First-principles data

* VCr5 (space group Cmmm): HISS calculated bandgap 0.00 eV
* Fe3GaAl2 (space group P4/mmm): PBEsol V/N 11.5 Å^3/atom